Simulation summary

SnPb2MgS4 in C2/m | PET-OMat-S (machine-learned potential) (remark: without LO-TO splitting) | highest-frequency Γ mode without LO–TO splitting: 242 1/cm
Hg2Cd3Se4Te in Imm2 | PBEsol (remark: without LO-TO splitting) | highest-frequency Γ mode without LO–TO splitting: 186 1/cm
HgHO in C2/m | r2SCAN+D3(BJ) (remark: without LO-TO splitting) | highest-frequency Γ mode without LO–TO splitting: 4202 1/cm
RhSi2 in Fm-3m | PBEsol (remark: without LO-TO splitting) | highest-frequency Γ mode without LO–TO splitting: 292 1/cm
LiFeN in Pmn21 | SevenNet-0 (machine-learned potential) (remark: without LO-TO splitting) | highest-frequency Γ mode without LO–TO splitting: 524 1/cm
Zr4RhGa in P4/mcc | PET-OMat-S (machine-learned potential) (remark: without LO-TO splitting) | highest-frequency Γ mode without LO–TO splitting: 218 1/cm
AuRuBa2 in R3m | PET-OMat-S (machine-learned potential) (remark: without LO-TO splitting) | highest-frequency Γ mode without LO–TO splitting: 169 1/cm
BaCa2Zn2Ga2 in R-3m | PET-OMat-S (machine-learned potential) (remark: without LO-TO splitting) | highest-frequency Γ mode without LO–TO splitting: 191 1/cm
hcp indium metal in P6_3/mmc | PBEsol (remark: without LO-TO splitting) | highest-frequency Γ mode without LO–TO splitting: 123 1/cm
GeSc2S4 in I-4m2 | PET-OMAD-S (machine-learned potential) (remark: without LO-TO splitting) | highest-frequency Γ mode without LO–TO splitting: 312 1/cm
MnFe3Al4 in P4/mmm | MACE-MPA-0 (machine-learned potential) (remark: without LO-TO splitting) | highest-frequency Γ mode without LO–TO splitting: 306 1/cm
Cu2Co3In3 in P-62m | PET-OMat-S (machine-learned potential) (remark: without LO-TO splitting) | highest-frequency Γ mode without LO–TO splitting: 235 1/cm